Simulation summary

Task: estimate the r2SCAN+D3(BJ) result for the (1 1 0) facet of TaW$_{2}$Mo$_{4}$ [I4mm] (11.1 Å slab) (remark: doubtful).
Answer: density of states within about 0.2 eV of the Fermi energy 0.674 states/eV per atom